| Formula | Space group | Case | Theory | Spread of O 1s binding energies across sites (HSE06) [eV] |
|---|---|---|---|---|
| tin tungsten oxide Sn3W2O9 | P21/c | element: O | HSE06, with a core hole | 0.84 |